First-principles data

Crystal	Symmetry	System	Functional	Result
Bi2Sb2S3Se3	-	P substituting for Sb (6-fold site) in a sheet, 1 in 12	GGA-PBEsol	lattice parameter a 3.958 angstrom; b lattice parameter 9.863 angstrom; thickness d from the bottommost to the topmost atom 5.927 angstrom; average nearest-neighbor distance at the 6-coordinate dopant site 2.614 angstrom; ΔA_atom/A_atom -0.182 %
minium (Pb3O4)	-	iridium replacing lead (6-fold site), on 1 of 12 sublattice sites	r²SCAN	lattice parameter a 8.830 angstrom; length of lattice vector c 6.566 angstrom; average nearest-neighbor distance at the 6-coordinate dopant site 2.005 angstrom; volume change per atom -2.583 %
Cd2Cs2OSe2	C2/m	-	HSE06	lattice parameter a 13.43 angstrom; b lattice parameter 4.390 angstrom; length of lattice vector c 8.348 angstrom; D_calc 5.247 g/cm^3; mean nearest-neighbor separation 2.575 angstrom; conventional unit cell angle β 121.3 °
W4VCN4	P3m1	arsenic replacing nitrogen (site 4 of 4), on 1 of 16 sublattice sites	r²SCAN	lattice parameter a 2.880 angstrom; length of lattice vector c 14.32 angstrom; average nearest-neighbor distance at the 6-coordinate dopant site 2.406 angstrom; volume change per atom 3.671 %
Zn2PN3	Cmc21	nickel replacing phosphorus, Ni doping level: 12.5%	r²SCAN	lattice parameter a 9.331 angstrom; b lattice parameter 5.431 angstrom; length of lattice vector c 4.988 angstrom; average nearest-neighbor distance at the 4-coordinate dopant site 1.811 angstrom; volume change per atom 0.873 %
VRbCl6	C2/m	-	r²SCAN	lattice parameter a 9.869 angstrom; b lattice parameter 7.052 angstrom; length of lattice vector c 8.137 angstrom; D_calc 2.490 g/cm^3; mean nearest-neighbor separation 2.410 angstrom; conventional unit cell angle β 124.7 °
HP3-SiS2	-	tin replacing silicon, on 1 of 16 sublattice sites	HSE06	lattice parameter a 5.624 angstrom; length of lattice vector c 8.732 angstrom; average nearest-neighbor distance at the 4-coordinate dopant site 2.397 angstrom; volume change per atom 1.837 %
AlCo2Ta	Fm-3m	tin replacing tantalum, on 1 of 8 sublattice sites	r²SCAN	lattice parameter a 5.928 angstrom; average nearest-neighbor distance at the 8-coordinate dopant site 2.606 angstrom; volume change per atom 0.364 %
cinnabar-type HgSe	-	-	HSE06+D3	lattice parameter a 4.386 angstrom; length of lattice vector c 9.811 angstrom
Ir6FeW	P4/mmm	silver replacing iridium (site 2 of 2), on 1 of 24 sublattice sites	GGA-PBEsol	lattice parameter a 5.407 angstrom; length of lattice vector c 3.832 angstrom; average nearest-neighbor distance at the 12-coordinate dopant site 2.741 angstrom; volume change per atom 0.503 %
CaPd2Ga3	P6/mmm	Y substituting for Ca, 1 in 6	r²SCAN	lattice parameter a 5.376 angstrom; length of lattice vector c 4.219 angstrom; average nearest-neighbor distance at the 18-coordinate dopant site 3.295 angstrom; volume change per atom -0.409 %
AuCuIn2Te4	Fmm2	-	r²SCAN	lattice parameter a 8.972 angstrom; b lattice parameter 8.978 angstrom; length of lattice vector c 12.62 angstrom; D_calc 6.536 g/cm^3; mean nearest-neighbor separation 2.661 angstrom; average distance d_avg from Cu to the 4 nearest atoms 2.577 angstrom